Computed values

Q: What does r²SCAN+rVV10 give for Ta(NtBu)(NEt2)3 adsorbed on fluorinated monoclinic ZrO2(-111), with 18.0 F per nm² (coverage 0.56 × 10¹⁴ cm⁻², molecular state) (remark: the surface is metastable, as it has a lower form; a bond of the surface opens)?
A: The closest bonding distance of adsorbate H to surface Zr is 2.23 Å, the closest bonding distance of adsorbate N to surface Zr is 2.19 Å, the largest change in d(Ta–N) from the free to the adsorbed molecule is 0.220 Å, the largest change in d(C–N) from the free to the adsorbed molecule is 0.056 Å and the largest change in d(C–H) from the free to the adsorbed molecule is 0.016 Å.

Task: estimate the rev-vdW-DF2 result for hydrogen atom adsorbed on the clean (100) facet of ZrN (surface concentration 0.73E14 cm-2).
Answer: closest bonding distance of adsorbate H to surface Zr 1.95 Å